[r2SCAN+rVV10] freestanding anatase-phase (I41/amd) TiO2 nanosheet with (001) faces and 3 cation layers, nothing adsorbed on either face (remark: not checked against measurements; the k-mesh can miss a band edge): χ (bulk CBM, two-surface average) = 4.74 eV
[r2SCAN+rVV10] wurtzite AlN with Nd on 16.7% of the cation sites, stress-free, one quasi-random Al40Nd8N48 cell, uniform polarization reversal through the layered hexagonal structure (remark: 4f levels left out): V/N_cation at the transition state = 22.74 Å3, transition-state c/a ratio = 1.309, theoretical band gap (at the transition state) = 2.36 eV
[B2GP-PLYP-D3(BJ)//ωB97X-D3(BJ)] gas-phase ion-pair formation e⁻ + TiCl3(NEt2) → TiCl3⁻ + NEt2⁺ (rearranged) + e⁻ (remark: not checked against measurements): thermochemical threshold Eth(0 K) = 6.50 eV
[HSE06 on r2SCAN geometries] a-Ga-Zn-O (cation ratio Ga:Zn = 1:5), O atom (neighbours Zn at 1.93 Å (which has 3 O), Zn at 1.94 Å (4 O), Zn at 2.04 Å (4 O), Zn at 2.10 Å (4 O); 2.91 Å from the defect) at an O vacancy (charge +1; the missing O was bonded to 4 Zn; nearest metals Zn at 1.5 Å, Zn at 2.0 Å, Zn at 2.0 Å, Zn at 2.9 Å and Zn at 3.5 Å) (remark: not checked against measurements; a learned potential made the glass; this form is never the stable one in HSE06): one-third of the trace of the ¹⁷O hyperfine tensor = -33.7 MHz, ¹⁷O hyperfine principal value (smallest in magnitude) = -24.2 MHz, principal ¹⁷O hyperfine coupling constant of intermediate magnitude = -24.5 MHz, principal value of A(¹⁷O) with the largest magnitude = -52.5 MHz
[scalar-relativistic r2SCAN] single gas-phase pair of neutral As and Ba atoms, Φ = V/VC, with VC the bare-nucleus Coulomb repulsion, lowest electronic state found (remark: not checked against measurements): interatomic screening function at 0.7 Å separation = 0.0233, interatomic screening function at 0.8 Å separation = 0.0161, interatomic screening function at 0.9 Å separation = 0.0113, interatomic screening function at 1 Å separation = 0.00819, interatomic screening function at 1.1 Å separation = 0.00605, interatomic screening function at 1.2 Å separation = 0.00450
[ωB97M-V//ωB97X-D3(BJ)] the gas-phase dissociation Zr(vinyl)Cl3⁺ → ZrCl3 + C2H3⁺ (remark: not checked against measurements): D(0 K) = 2.43 eV
[r2SCAN with HSE06 band edges] CaF2 (space group Fm-3m), interstitial H: 0–0 transition energy for hole capture starting from charge state -1 = 5.74 eV, E_rel (h⁺ capture at q = -1) = 2.11 eV, average vibrational quantum for hole capture by a center of charge -1 = 46 meV, HR factor S, lower limit (h⁺ capture, charge state -1) = 45.9, classical activation energy for non-radiative capture of a hole by the defect with charge -1 = 1.57 eV, full width at half maximum of the emission band at 300 K for hole capture at charge -1 = 0.87 eV
[HSE06-D3(BJ)] SiO2(101) (α-cristobalite, 4.9 NH2/nm²), band of the Si-N stretch of NH bonded to Hf and Si (mixed with the motion of the slab's own bonds; one mode per cell) at the reacting site after the step N-H* + HfCl4 → N-HfCl3* + HCl, cell covering 1.6 square nanometres (remark: such values missed their lab check in r2SCAN+rVV10; one of several forms of this termination; the product may have lower forms): harmonic frequency = 948 cm-1
[rev-vdW-DF2] surface-bound CH3CH2CH3 on (10-11)-oriented hexagonal MoSi2 with silicon termination: ΔE_ZPE,ads = 0.01 eV, net atoms-in-molecules (AIM) charge of the adsorbate = -0.04 e, adsorbate-induced work function change, one adsorbate per 1.07 nm² = -0.09 eV, maximum harmonic vibrational wavenumber of the adsorbate = 2998 cm-1
[GGA-PBEsol] rutile TiO2 with 2 Ti replaced by Sc and 1 oxygen vacancy in a supercell of 8 formula units, most stable configuration found, (110)-oriented film, 0% in-plane biaxial strain, Imm2 symmetry, axes of the ideal rutile cell (a ≤ b), monodomain at 0 K and fixed strain (remark: the same calculation in r2SCAN+rVV10 missed its lab check; for one orientation of the dopants; r2SCAN+rVV10 missed a lab check of how strain shifts anatase's soft mode; undoped rutile TiO2 comes out much too soft): through-thickness polarization induced by a 1 MV/cm field (polarity with the stronger response) = 1.64 μC cm⁻², stored energy density at an out-of-plane field of 1 MV/cm in the softer direction = 0.82 J/cm³
[a collision-limit estimate on ωB97M-V//PBE0-D3(BJ)] gas-phase reaction Al(SMe)3 → Al(SMe)2 + SMe (remark: not checked against measurements): log₁₀ of the upper-bound high-pressure-limit rate coefficient in s⁻¹ at 200 °C = -21.8, log₁₀ of the upper-bound high-pressure-limit rate coefficient in s⁻¹ at 300 °C = -14.5, log₁₀ of the upper-bound high-pressure-limit rate coefficient in s⁻¹ at 400 °C = -9.4
[transition-state theory on optB88-vdW//r2SCAN+rVV10] a-HfO2 slab with 6.7 surface OH per nm², reaction O-H* + Hf(NEtMe)4 → O-Hf(NEtMe)3* + HNEtMe (Hf(NEtMe)4 = tetrakis(ethylmethylamido)hafnium) at a full inhibitor layer of butylphosphonic acid (bound by BuPO3H2 + OH* → PC4H10O3* + H2O; 3.3 per nm²), 1.19 nm² slab cell, gas phase at 10 Pa (remark: not checked against measurements; a structure isn't fully relaxed; from a constrained structure, not a true saddle; one patch of a glass that a learned potential made; other bonds change too; the final products' energy is unknown; with estimated vibrations): common logarithm of the net per-site reaction rate in s⁻¹ at 150 °C, competition from other reactions ignored = -47.7, common logarithm of the net per-site reaction rate in s⁻¹ at 250 °C, competition from other reactions ignored = -39.9, common logarithm of the net per-site reaction rate in s⁻¹ at 350 °C, competition from other reactions ignored = -34.7
[LAK on r2SCAN geometries] a-InGaZnO (In:Ga:Zn = 1:1:2), O atom (bonded to 1 In and 2 Zn; 3.43 Å from the defect) at an O vacancy (charge +2; the missing O was bonded to 2 Ga and 1 Zn; nearest metals Ga at 2.1 Å, Zn at 2.4 Å, Zn at 3.1 Å, Ga at 3.2 Å and Zn at 3.5 Å) (remark: such values missed their lab check; a learned potential made the glass): electric quadrupole coupling constant C_Q of the O-17 nucleus = 3.77 MHz
[ωB97M-V//PBE0-D3(BJ)] gaseous Ge(OH)2: ground-state spin multiplicity = 1
[HSE06 (relaxed in HSE06)] substitutional F at the O site in amorphous InGaZnO4 (remark: a learned potential made the glass; not checked against measurements): site-to-site standard deviation of the oxygen vacancy filling energy (from ½F2, charge 0 → +1, EF at the conduction band minimum) = 0.41 eV, site-to-site standard deviation of the oxygen vacancy filling energy (from ½F2, charge +2 → +1, EF at the conduction band minimum) = 0.46 eV
[r2SCAN+rVV10//rev-vdW-DF2] AlF* → Al* + F* on CoAl(110) (Al/Co termination) (remark: this method puts whole depositions too far uphill; the slab's lower magnetic state isn't used): ΔrE for separately adsorbed species = 1.38 eV
[rev-vdW-DF2] reaction TiCpCl* → Ti(Cp)* + Cl* on Al-terminated γ-TiAl(110) (remark: this method puts whole depositions too far uphill): ΔrE for separately adsorbed species = 0.23 eV
[r2SCAN + Landauer transport] Ni at the symmetric tilt GB in hcp Ru with boundary plane (10-12) and tilt axis [1-210], substitutional at Ru site, 1.46 solute atoms/nm² (remark: this method missed its lab check on pure metals' clean boundaries; may not be converged): solute-induced increase in specific grain boundary resistance = -0.022 fΩ m², areal resistance = 0.522 fΩ m², 1 − T̄ (T̄ = mean electron transmission probability) = 47.6 %, Landauer–Büttiker conductance per unit area = 0.9129 ×10¹⁵ S/m²
[LAK on r2SCAN geometries] a-In-Zn-O (cation ratio In:Zn = 1:3), O atom (neighbours Zn at 2.10 Å (which has 5 O), In at 2.14 Å (5 O), In at 2.17 Å (5 O), In at 2.19 Å (5 O); 3.12 Å from the defect) at an O vacancy (charge +1; the missing O was bonded to 2 In and 2 Zn; nearest metals In at 2.0 Å, Zn at 2.4 Å, In at 2.5 Å, Zn at 2.7 Å and Zn at 2.8 Å) (remark: not checked against measurements; a learned potential made the glass; it may ionize in a larger cell; this form is never the stable one in HSE06): one-third of the trace of the ¹⁷O hyperfine tensor = -39.4 MHz, ¹⁷O hyperfine principal value (smallest in magnitude) = -30.8 MHz, principal ¹⁷O hyperfine coupling constant of intermediate magnitude = -30.9 MHz, principal value of A(¹⁷O) with the largest magnitude = -56.6 MHz
[transition-state theory on r2SCAN+rVV10 (no better than guessing on published processes)] bare Co(0001) against SiOCH (modelled by methylated amorphous SiO2 with 2.8 Si-CH3 and 1.4 OH per nm²), initial uptake of bis(ethylcyclopentadienyl)ruthenium after the inhibitor aniline (100 Pa; a layer with a one-molecule gap in each cell wherever it stays), precursor pressure at the surface 10 Pa (remark: this method missed its lab check on sticking probabilities; first steps on ideal surfaces, not a film's selectivity; one patch of a glass that a learned potential made; the slab may have a lower form; this approach missed its lab check on selectivity; uptake on Co(0001) may be too high; uptake on SiOCH is rough): log10(R_Co(0001)/R_SiOCH) for uptake at 250 °C = 18.6, log10(R_Co(0001)/R_SiOCH) for uptake at 350 °C = 15.5
[LAK on r2SCAN geometries] amorphous In-Ga-Zn oxide (In:Ga:Zn = 2:3:1), O atom (neighbours Ga at 1.96 Å (which has 3 O), Zn at 1.97 Å (4 O), Ga at 2.03 Å (5 O), In at 2.19 Å (5 O); 2.45 Å from the defect) at an O vacancy (charge +1; the missing O was bonded to 1 In and 2 Ga; nearest metals Ga at 1.8 Å, In at 2.3 Å, Ga at 2.6 Å, Ga at 3.4 Å and Ga at 3.8 Å) (remark: a learned potential made the glass; this form is never the stable one in HSE06): integrated s spin density within the atom's PAW sphere = 0.016 electrons, l = 1 projected spin population in the atom's PAW augmentation sphere = 0.070 electrons
[CCSD(T)//ωB97X-D3(BJ)] removal of one chlorine atom from an isolated MoF4Cl molecule to leave MoF4 (remark: not checked against measurements; some of this molecule's thresholds have a large triples correction): bond dissociation energy at 0 K = 2.65 eV
[r2SCAN-D4/SMD//B3LYP-D4] the aqueous cleavage of the Si-H bond of Si(SiH3)3-H (a cluster model of silicon) by NH2O⁻, 3 further explicit waters, etchant at 1 mol/L, associative path (remark: this method missed its lab check; the change with temperature is unreliable): decadic logarithm of the Eyring–Polanyi rate per bond in s⁻¹ at 80 °C with etchant at 1 mol dm⁻³ = 1.1
[PBEsol ΔSCF on r2SCAN+rVV10 geometries] bare Rh(111), C atom (in CH3Cl2Si; bonded to 3 H and Si) of reacted SiMeCl3 (split into CH3Cl2Si (on Rh) and Cl (on Rh)), coverage 1.01 per nm² (remark: its lab check passed, but had no case like this; other products may be lower): EB(C 1s) (EF = 0, calibrated to one experimental line) = 284.01 eV
[r2SCAN + Landauer transport] Ta-decorated Σ3(111)/[1-10] coherent twin GB in fcc-Cu, substitutional at Cu site, 1.51 solute atoms/nm² (remark: this method missed its lab check on pure metals' clean boundaries; the solute hardly binds there; the solute's site lies off the boundary plane; may not be converged): solute-induced increase in specific grain boundary resistance = 0.375 fΩ m², areal resistance = 0.400 fΩ m², 1 − T̄ (T̄ = mean electron transmission probability) = 30.9 %, Landauer–Büttiker conductance per unit area = 0.7712 ×10¹⁵ S/m²
[B3LYP-D4/C-PCM] Si(OSiH3)(NH2)2-NHSiH3 (solvent: water), reactant, before attack at the bond written as a dash: internuclear distance of the scissile Si–N bond to the leaving group = 1.722 Å
[r²SCAN] diamond cubic Si (space group Fd-3m), interstitial C next to interstitial O, in its lowest form at each charge: Ω_rel at q = 0 = 15.3 Å3, lower bound over defect orientations of the formation energy change per unit tensile biaxial strain in the (001) plane, defect charge 0 = -216 meV/%, maximum dE_f/dε over defect orientations for biaxial tensile strain in the (001) plane, charge state 0 = 81 meV/%, dE_f/dε for uniaxial stress ∥ [110] (ε > 0 in tension, q = 0, min. over orientations) = -160 meV/%, strain derivative of the defect formation energy for uniaxial stress along [110] (tensile strain positive), charge state 0, maximum over defect orientations = 63 meV/%
[ωB97M-V/SMD//B3LYP-D4 with 12 explicit outer waters] aqueous complex formation ([Zn(H2O)6]^2+ + C3H6NO3^- = [Zn(C3H6NO3)(H2O)4]^+ + 2 H2O), ligand, in any protonation state: L-serinate (remark: this method missed its lab check; the method's mean absolute error on like measurements is 1.8 log units): log₁₀ K_bind (25 °C) = 7.7, standard Gibbs free energy of reaction at 25 °C = -43.8 kJ mol⁻¹
[ωB97M-V/SMD//B3LYP-D4] hydrolytic scission by liquid water of the phosphorus–oxygen bond in PO(OH)2-OPO(OH)2 (a cluster representing phosphorus-doped silica glass), neat H₂O, direct path not via an adduct, 3 added explicit H₂O (remark: this method missed its lab check; the change with temperature is unreliable): effective activation Gibbs energy at 80 °C (maximum rise above the lowest preceding minimum, reactants included) = 103.9 kJ mol⁻¹, log10(k_Eyring/s⁻¹) per bond at 80 °C in pure water = -2.5, effective activation Gibbs energy at 160 °C (maximum rise above the lowest preceding minimum, reactants included) = 104.7 kJ mol⁻¹, log10(k_Eyring/s⁻¹) per bond at 160 °C in pure water = 0.3
[DFT-LDA] polar orthorhombic (space group No. 29) ZrO2 co-substituted with Gd (6.25% of cation sites) and Sc (6.25% of cation sites) plus compensating O-site vacancies (3.12% of O sites), σ = 0, Zr28Gd2Sc2O62 SQS (one configuration), homogeneous P reversal through Pbcm, O anions traversing the metal planes (remark: the same calculation in r2SCAN+rVV10 missed its lab check; a more distorted form of the stress-free polar phase is lower; real films switch at far lower fields): ideal coercive field from the steepest point of the switching energy profile, forward = 16.6 MV/cm, Ec,int from the path's maximum slope, backward direction = 17.1 MV/cm
[LC-ωPBE-D3(BJ)/SMD//B3LYP-D4 with no outer waters] aqueous equilibrium [MoO2F2(OH)]⁻ + HF ⇌ [MoO2F3(H2O)]⁻ (remark: not checked against measurements, and ωB97M-V/SMD's mean absolute error on binding constants is 8.1 log units): log K value for the reaction at 25 °C = 5.7
[r²SCAN] Mo_Ta in a-Ta4N5, sample mean, one value per site (remark: not checked against measurements; a learned potential made the glass): ΔE_sub, reference: bulk Mo, bulk Ta = 1.32 eV